Simulation summary

formula	space group	case	functional	result
DySb	Fm-3m	-	r2SCAN+rVV10	unscreened plasma energy of the conduction electrons 2.44 eV; lowest plasmon energy 15.35 eV; solar absorptance at zero transmittance 60 %; luminous transmittance T_lum for a 10 nm thin film 36 %; ⟨ε_2^inter⟩ (800–2500 nm) 9.5
UPdCaSe3	P21/m, monoclinic	-	DFT-r2SCAN	mean Bader basin volume V_Bader of Ca 14.2 Å3; mean Bader basin volume V_Bader of Pd 19.3 Å3; mean Bader basin volume V_Bader of U 20.8 Å3; mean Bader basin volume V_Bader of Se 31.1 Å3
Al2CaSi6O16	P1, triclinic	-	DFT-HSE06	calculated VBM–CBM gap 6.40 eV
Mg4ZnGa	R-3m	-	DFT-r2SCAN	electric field gradient V_zz at Zn -0.96 ×10²¹ V/m²; EFG asymmetry parameter η at the Zn site 0.00; Zn quadrupolar coupling magnitude 2.82 MHz; maximum zinc nuclear quadrupole resonance (NQR) frequency 0.847 MHz; electric field gradient V_zz at Ga 1.79 ×10²¹ V/m²; EFG asymmetry parameter η at the Ga site 0.00
TbCuSb2	P4/nmm	-	DFT-r2SCAN	optical absorption per unit volume of a small spherical particle in water between 400 and 700 nm 13 μm²/μm³; optical absorption per unit volume of a small spherical particle in water between 700 and 1350 nm 6.0 μm²/μm³
FeMnSrAs2	I-4m2, tetragonal	-	DFT-r2SCAN	K/G 2.07; speed of sound (longitudinal) 4.09 km/s; shear sound velocity 2.21 km/s; mean sound velocity v_m 2.47 km/s; T_Debye 268 K; theoretical minimum κ_L 0.63 W/m-K
Rh2Mg3Ca2	C2/m, monoclinic	-	DFT-r2SCAN	avg. Bader charge (Ca) 1.29 e; avg. Bader charge (Mg) 1.19 e; avg. Bader charge (Rh) -3.08 e
AcYNa2Se4	P2/m, monoclinic	-	r2SCAN+rVV10 shifted to the HSE06 gap	zero-frequency electronic refractive index 2.32; optical permittivity ε_opt 5.37; refractive index at 589 nm 2.46; Δn(λ → ∞) 0.115; birefringence at 589 nm 0.150; Abbe number 11
MoWV3	C2/m, monoclinic	-	DFT-r2SCAN	per-atom electron population of the occupied V(3d) states 3.9; mean energy of the filled vanadium 3d states measured from the Fermi level -1.49 eV; per-atom electron population of the occupied W(5d) states 5.1; mean energy of the filled tungsten 5d states measured from the Fermi level -2.18 eV; per-atom electron population of the occupied Mo(4d) states 5.4; mean energy of the filled molybdenum 4d states measured from the Fermi level -2.19 eV
AgK2Br4	P4/mmm, tetragonal	-	DFT-HSE06	largest magnitude of the magnetisation integrated over one Ag-centred atomic sphere 0.28 μB; largest magnitude of the magnetisation integrated over one Br-centred atomic sphere 0.12 μB
RuCaSi3	I4mm, tetragonal	-	DFT-r2SCAN	spectral reflectance R(λ) at 450 nm 50 %; spectral reflectance R(λ) at 550 nm 58 %; spectral reflectance R(λ) at 633 nm 63 %; spectral reflectance R(λ) at 650 nm 65 %
FeAc2SbO7	Imma, orthorhombic	-	r2SCAN+U	mean Bader basin volume V_Bader of Fe 8.5 Å3; mean Bader basin volume V_Bader of Ac 20.6 Å3; mean Bader basin volume V_Bader of Sb 9.5 Å3; mean Bader basin volume V_Bader of O 14.0 Å3
V2SiC	P63/mmc, hexagonal	-	DFT-r2SCAN	avg. Bader charge (V) 1.24 e; avg. Bader charge (Si) -0.77 e; avg. Bader charge (C) -1.71 e
Rb2Tl3NpO6	C2/m	237Np Mössbauer spectrum	DFT-r2SCAN	Np isomer shift δ (vs. NpAl2) -81 mm/s; quadrupole coupling eQV_zz at the Np site -68.55 mm/s; electric field gradient V_zz at Np -35.0 ×10²¹ V/m²; EFG asymmetry parameter η at the Np site 0.17
CaYbNi4Ge2	P-6m2	-	DFT-r2SCAN	calculated VBM–CBM gap 0.00 eV
Cs2Rb5O2Cl3	I4/mmm	-	r2SCAN+rVV10	formation energy -1.70 eV per atom